Calculations on Sr2CdO3 (I4/mmm) (at 16 GPa) with HSE06 yield a calculated Eg^dir of 3.832 eV.
Calculations on the Ti-Nb-Pd compound Ti3NbPd8 (C2/m) with r2SCAN (remark: doubtful: this method may have relaxed the cell to another structure than the given one) yield a formation enthalpy of -0.60 eV/atom.
Calculations on the Ti-Pt-Ag compound TiPtAg (P4/nmm) with PBEsol yield a DOS near EF (about ±0.2 eV) of 0.439 states/eV per atom, a Voigt–Reuss–Hill shear modulus of 48.83 GPa, a Hill Young's modulus EH of 133.4 GPa, a second-order elastic constant C11 of 199.8 GPa, a second-order elastic constant C12 of 185.0 GPa and a second-order elastic constant C13 of 115.7 GPa.
Calculations on FeMo2Mn (F-43m) with MS2 (remark: doubtful) yield a DOS near EF (about ±0.2 eV) of 0.946 states/eV per atom, an average vF of 2.527 10⁵ m/s, a spin polarisation in the vicinity of the Fermi level of 57.63 % and a largest local spin magnetic moment μ_spin of 2.849 Bohr magnetons.
With PBEsol, we obtain for Al2In3NAs4 (Cm) a formation enthalpy of -0.24 eV/atom.
With r2SCAN+D3(BJ), we obtain for SrB2HfO6 (R-3c) (on the lattice of BaB2HfO6) a calculated bandgap energy of 5.60 eV.
Calculations on K2CdGeCl6 (R3) with r2SCAN+SOC yield an electron effective mass m* of 0.42 m₀.
Calculations on Zr2CN (I41/amd) with rVV10 yield a DOS near EF (about ±0.2 eV) of 0.250 states/eV per atom.
With r2SCAN0, we obtain for gallium sulfide (Ga2S5) (C2/m) a calculated bandgap energy of 2.97 eV.
Calculations on the Rh-Pt-Sn compound RhPt2Sn2 (P-3m1) with AM05 yield a calculated bandgap energy of 0.00 eV.
Calculations on ordered CuSn0.5Ge0.5P2 (I-4) with PBEsol (remark: without LO-TO splitting) yield a highest Γ-point phonon frequency of 348 cm-1.
Calculations on the Ir-Pt compound IrPt3 (I4/mmm) with HSE03 yield a calculated bandgap energy of 0.00 eV.
With PBEsol, we obtain for potassium calcium iodide (K2CaI4) (C2/m) a S-wave velocity of the polycrystalline material of 1.375 km/s and a Debye temperature from elastic wave velocities of 132.3 K.
Calculations on MoCuNi2 (I-4m2) with r2SCAN yield an intrinsic resistivity at 300 K of 37.0 μΩ cm.
Calculations on the Y-Pt-Au-Ag compound YPtAuAg (I-4m2) (ε_[001] = +1%, uniaxial) with MS-PBEl yield a DOS near EF (about ±0.2 eV) of 0.342 states/eV per atom, an average vF of 6.084 10⁵ m/s, an energy relative to the unstrained structure of 0.541 meV per atom and a stress along the uniaxial loading direction (positive for tension) of 1.143 GPa.
With rVV10, we obtain for Zr3S2SeTe3 (R3) a frequency of the lowest Γ-point optical mode (negative values denote imaginary frequencies) of 69.10 cm-1.
With PBEsol, we obtain for ordered In0.2Ga0.6Al0.2Sb (R3m) a Voigt–Reuss–Hill shear modulus of 26.70 GPa, a Hill Young's modulus EH of 67.89 GPa, a second-order elastic constant C11 of 88.03 GPa, a second-order elastic constant C12 of 32.14 GPa, a second-order elastic constant C13 of 27.02 GPa and a second-order elastic constant C33 of 96.70 GPa.
Calculations on Zn6S3TeSe2 (C2) with PBEsol yield a formation enthalpy of -0.67 eV/atom.
With r2SCAN, we obtain for the Ta-Ti-Mn compound TaTiMn (Imma) a frequency of the lowest Γ-point optical mode (negative values denote imaginary frequencies) of 113.0 cm-1.
With PBEsol, we obtain for Cs2HOCl (P21/m) (using the Rb2HOCl cell parameters) a calculated Eg^dir of 4.233 eV.
With HSE06, we obtain for the Ta-Pd compound Ta2Pd (P4/nmm) a mean atomic volume of 16.9 A^3/atom.
Calculations on Ba4BiAsO8 (Cmmm) (ε_[100] = +1.5%, uniaxial) with r2SCAN+D3(BJ)+SOC yield an energy relative to the unstrained structure of 1.516 meV per atom and a stress along the uniaxial loading direction (positive for tension) of 1.944 GPa.
Calculations on ZrPt2S2Se4 (P3m1) with rVV10 yield a calculated bandgap energy of 0.00 eV.
Calculations on the Zr-Sc-Ru-Pt compound ZrSc5Ru2Pt4 (I4/mmm) with PBEsol yield a mean atomic volume of 17.0 A^3/atom.
With r2SCAN, we obtain for ordered CaSn0.5Ge0.5As2 (I-4) a formation enthalpy of -0.61 eV/atom.
With SG4, we obtain for Cd3In3P3SeS2 (Cm) a mean atomic volume of 25.6 A^3/atom.
Calculations on titanium copper arsenide (Ti2CuAs4) (P-4m2) with TASK yield a DOS near EF (about ±0.2 eV) of 0.275 states/eV per atom.
With r2SCAN, we obtain for ZnPb3O4 (Pmm2) (on the lattice of ZnSn3O4) a calculated bandgap energy of 1.52 eV.
Calculations on the Fe-Ag-Cu compound FeAg2Cu (P4/mmm) with PET-OMat-S (machine-learned potential) yield a bulk elastic modulus of 111 GPa.
With Stillinger-Weber (force field), we obtain for Cd5HgS4Te2 (P3m1) a mean atomic volume of 27.6 A^3/atom.
With PET-MAD-S 1.6 (machine-learned potential), we obtain for HgInPTe (R3m) (remark: without LO-TO splitting) a highest Γ-point phonon frequency of 297 cm-1.
With HSE06, we obtain for ordered NiIn0.25Al0.75 (P4/mmm) a calculated bandgap energy of 0.00 eV.